DFT results

Task: estimate the B3LYP-D4/C-PCM with no outer waters result for [TaF2(OH)4]- in aqueous media (octahedrally coordinated, singlet spin state).
Answer: highest harmonic vibrational frequency 3833 cm⁻¹

Q: What does r²SCAN ΔSCF give for an O atom (neighbours Ga at 1.80 Å (which has 3 O), Ga at 1.86 Å (4 O), Zn at 2.01 Å (4 O); 2.18 Å from the defect) at an O vacancy (charge +2; the missing O was bonded to 1 In, 1 Ga and 1 Zn; nearest metals Zn at 1.9 Å, In at 2.2 Å, Ga at 2.5 Å, Ga at 3.2 Å and Ga at 3.3 Å) in low-density a-InGaZnO4 model with ρ = 4.75 g·cm⁻³ (remark: not checked against measurements; a learned potential made the glass; without the cell's charged background, about 0.2 eV higher per unit of positive charge)?
A: The core-electron binding energy shift ΔCEBE of O 1s from the O mean in the defect-free film is 1.04 eV.

Task: estimate the PBEsol result for HfO2 in the polar orthorhombic Pca2_1 phase (ε_biax = +3%, (101) film, monodomain, axes: 1 long, 3 along P (P = 0 in fluorite)) (remark: not checked against measurements).
Answer: e31 -3.82 C/m², e32 -2.22 C/m², e15 -0.57 C/m² and e24 0.68 C/m²

Q: What does r²SCAN+rVV10 give for the reaction O-H* + O-Mg(C5H5)* → (O)2Mg* + CpH (later ligand exchange; following O-H* + MgCp2 → O-Mg(C5H5)* + CpH; the grafted Mg is bonded to one O and one OH of the surface) on amorphous SiO2 with 4.1 OH/nm² (1.45 nm² supercell) (remark: one patch of a glass that a learned potential made)?
A: The E_ZPE(TS) − E_ZPE(initial state) is -0.13 eV and the change in zero-point energy on reaction to the separated products is -0.05 eV.

Q: What does r²SCAN-D4//ωB97X-D3(BJ) give for the gas-phase electron-impact dissociative ionization TaFCl3 + e⁻ → Cl⁺ + TaFCl2 + 2e⁻ (remark: not checked against measurements; a ground state's spin is unsure)?
A: The thermochemical reaction threshold ΔE(0 K) is 17.42 eV.

Q: What does r²SCAN+rVV10//rev-vdW-DF2 give for the CHC adsorbate on the Al/Sc-terminated Al3Sc(111) facet (remark: the same calculation in rev-vdW-DF2 missed its lab check)?
A: The formation energy (reference species: CH4(g), H2(g)) is 3.14 eV.

Task: estimate the PBEsol (partly with r²SCAN force constants) + T-matrix and Boltzmann transport result for a Sb substitutional on B (Sb_B) in c-BP (charge state +2, free-carrier scattering neglected) (remark: the same calculation in r2SCAN missed its lab check on dopants that give free carriers; from a small supercell, whose images affect the defect strongly).
Answer: defect concentration giving ΔκL/κL,0 = −10% at 300 K 9.9e+17 cm^-3 and defect concentration giving ΔκL/κL,0 = −50% at 300 K 2.5e+19 cm^-3

Q: What does r²SCAN + Landauer transport give for Zn at the Σ3 STGB (boundary plane (111), tilt axis [1-10]) in bcc Mo (taking the place of molybdenum atoms, 2.91 solute atoms per square nanometre) (remark: this method missed its lab check on pure metals' clean boundaries; may not be converged)?
A: The solute contribution to the specific grain boundary resistance is 0.074 fΩ m², the RA is 0.860 fΩ m², the average probability of electron reflection is 51.0 % and the Landauer conductance per unit area is 0.5929 ×10¹⁵ S/m².